First-principles data

Formula, Symmetry, Method, Result
NaPtO5S, No. 15, r2SCAN shifted to the HSE06 gap, "c-axis refractive index at 589 nm 0.48; RI (589 nm, ⊥ bc plane) 1.70; refractive index at 589 nm for light polarized along b 1.91"
Rh3Y2La2, No. 199, DFT-r2SCAN, bulk elastic modulus 67 GPa
TaBi2AgO6, No. 14, DFT-r2SCAN, 46 component of the elastic stiffness tensor in Voigt notation 4.1 GPa
MnVO4, Cmcm, r2SCAN+U, effective mass of holes in the c direction 0.88 m₀; hole effective mass along [100] 2.1 m₀; hole mass along the b-axis 19 m₀
MnCu3Se4, No. 215, DFT-r2SCAN, bulk elastic modulus 29 GPa
ZrAg3F7, No. 8, DFT-r2SCAN, mean Bader effective charge Q_B of Ag 0.80 e; mean Bader effective charge Q_B of Zr 2.87 e; mean Bader effective charge Q_B of F -0.75 e
Pd3Zr2Sc, No. 123, DFT-r2SCAN, average Bader volume of Sc 10.7 Å³; average Bader volume of Zr 14.8 Å³; average Bader volume of Pd 23.2 Å³
GaZnZr, No. 194, DFT-r2SCAN, real part of the relative permittivity at 633 nm 4.4; ε_2 at 633 nm 20
GaCdDy, No. 189, DFT-r2SCAN, Dy 5d partial density of states at the Fermi level per eV per Dy atom 0.25; Cd 4d partial density of states at the Fermi level per eV per Cd atom 0.003; Ga 4s partial density of states at the Fermi level per eV per Ga atom 0.002; Ga 4p partial density of states at the Fermi level per eV per Ga atom 0.076
Rh6NbSc, No. 187, DFT-r2SCAN, occupation n_3d per Sc atom 1.8; occupied Sc 3d band center relative to the Fermi level -2.64 eV; occupation n_4d per Nb atom 4.0; occupied Nb 4d band center relative to the Fermi level -3.04 eV; occupation n_4d per Rh atom 8.2; occupied Rh 4d band center relative to the Fermi level -2.84 eV
In3La10Sb3, No. 189, DFT-r2SCAN, occupation n_5d per La atom 2.1; occupied La 5d band center relative to the Fermi level -1.39 eV; occupation n_4f per La atom 0.1; occupied La 4f band center relative to the Fermi level -1.07 eV; occupation n_5s per In atom 1.2; occupied In 5s band center relative to the Fermi level -5.10 eV
AgBF4, No. 63, DFT-r2SCAN, formation enthalpy -2.51 eV per atom
CoWY2Si2C, No. 8, DFT-r2SCAN, ε_2^inter(0.5 eV) 46; ε_2^inter(0.75 eV) 25; ε_2^inter(1 eV) 27; ε_2^inter(1.25 eV) 24; ε_2^inter(1.5 eV) 18; ε_2^inter(2 eV) 18
Mg5Te4S, No. 156, r2SCAN+rVV10 shifted to the HSE06 gap, refractive index in the long-wavelength limit 2.23; optical dielectric constant 4.97; refractive index at 589 nm 2.35; optical birefringence (λ → ∞) 0.032; optical anisotropy Δn (589 nm) 0.044; energy at which direct absorption first reaches 1 per micrometre 3.13 eV
ZrFeI6, No. 162, r2SCAN+U+rVV10, mean Bader effective charge Q_B of Fe 1.02 e; mean Bader effective charge Q_B of Zr 2.02 e; mean Bader effective charge Q_B of I -0.51 e
SrBiC2O6, No. 15, DFT-HSE06, calculated energy band gap 0.00 eV